- Cd2Mg2SSeTe2 (Amm2, No. 38): HSE06 hybrid DFT (remark: doubtful: it includes the strain energy of another functional's geometry) energy of mixing from Cd2Mg2SSe3 and Cd2Mg2STe3 in the Amm2 structure 4.456 meV/atom